First-principles data

1. TlBi$_{2}$ (P6/mmm): anisotropic Eliashberg theory in PBEsol, with spin-orbit coupling T$_{c}$ (anisotropic Eliashberg + SOC) 5.6 K
2. KBi$_{3}$ (Pm-3m): anisotropic Eliashberg theory in PBEsol, with spin-orbit coupling T$_{c}$ (anisotropic Eliashberg + SOC) 9.0 K
3. La$_{2}$PbSe (P4/mmm): anisotropic Eliashberg theory in PBEsol, with spin-orbit coupling T$_{c}$ (anisotropic Eliashberg + SOC) 0.0 K